Calculated properties

* α-Al2O3 (0001) (hydroxylated, bridging OH: 15.3 nm⁻²), N atom (in C4H12NSi; bonded to H, C and Si; accepting an H bond from O) of the adsorbed product of the step O-H* + SiH2(NHtBu)2 → O-SiH2(NHtBu)* + tBuNH2, areal coverage of 0.73 per square nanometer: HSE06 ΔSCF on r2SCAN+rVV10 geometries (remark: its lab check passed, but had no case like this; the product may have lower forms) core-level N 1s binding energy (from the vacuum level of the adsorbate-free surface, calibrated to one measured line) 402.69 eV
* MoO2Cl2 adsorbed on bare GaN(10-10), coverage 1.01 per nm², intact: rev-vdW-DF2//r2SCAN+rVV10 (remark: not checked against measurements; partly dissociated, with a bond stretched by over 18%; at best metastable, as a reacted form is lower in r2SCAN+rVV10) adsorption energy (negative if bound) -2.60 eV
* first transition state in the aqueous cleavage of the Si-Cl bond of Si(OSiH3)2(OH)-Cl (a cluster model of SiO2 with leftover Cl) by water (helped by HF), 3 further explicit waters, etchant at 1 mol/L, associative path; at this point: Si-O forms and H transfer: B3LYP-D4/C-PCM Si-Cl distance (bond to the leaving group) 2.173 Å, magnitude of the imaginary frequency 134 cm-1, Si-O distance (forming bond) 2.310 Å, angle between the forming bond and the bond to the leaving group 178 degrees
* perovskite-phase GdScO3, P21/m phase, (001) film, biaxial strain of +1%: r2SCAN+rVV10 (remark: not checked against measurements) mean bond length of Gd 2.361 Å, shortest bond of Gd 2.250 Å, effective coordination number of Gd 5.9, largest displacement of Gd from its ideal site 0.37 Å, mean bond length of Sc 2.102 Å, shortest bond of Sc 2.068 Å